PET-MAD-S 1.6+D3(BJ) (machine-learned potential) gives tetragonal Cu₂HgSnTe₄ (I4̄2m) (biaxially strained by +3% in the (100) plane, cell otherwise fixed) a ΔE vs. the undeformed cell of 16.23 meV per atom and an avg. in-plane stress (+ = tension) of 2.747 GPa.

DFT-PBEsol gives high quartz (SiO₂) (-1.2% axial strain in the [0001] direction) a ΔE vs. the undeformed cell of 0.631 meV per atom and a σ (uniaxial, tension positive) of -1.144 GPa.

EAM (force field) predicts that trigonal Cu₂Al₃ (P3̄m1) (+0.8% (101̄0) biaxial strain) has a ΔE vs. the undeformed cell of 0.316 meV per atom and an avg. in-plane stress (+ = tension) of 0.423 GPa.

PET-OMAD-S (machine-learned potential) gives cubic ScN (+1.5% (110) biaxial strain) a ΔE vs. the undeformed cell of 7.029 meV per atom and an avg. in-plane stress (+ = tension) of 6.748 GPa.

PET-OMat-S (machine-learned potential) gives tetragonal MnPt₃Ni₄ (P4/mmm) (+1% (001) biaxial strain) (remark: not the ground state) a ΔE vs. the undeformed cell of 1.696 meV per atom and an avg. in-plane stress (+ = tension) of 2.021 GPa.

PET-OMat-S (machine-learned potential) predicts that Mn2FeAs (F-43m) (+2% biaxial strain in the (110) plane) has a ΔE vs. the undeformed cell of 7.781 meV per atom and an avg. in-plane stress (+ = tension) of 5.067 GPa.

DFT-r2SCAN predicts that zinc-blende SiGe (F-43m) (-3.6% uniaxial strain along [001]) has a ΔE vs. the undeformed cell of 10.37 meV per atom and a σ (uniaxial, tension positive) of -4.205 GPa.

MACE-MPA-0 (machine-learned potential) predicts that pyrite-type PbO₂ (+4.5% axial strain in the [001] direction) has a ΔE vs. the undeformed cell of 12.10 meV per atom and a σ (uniaxial, tension positive) of 6.376 GPa.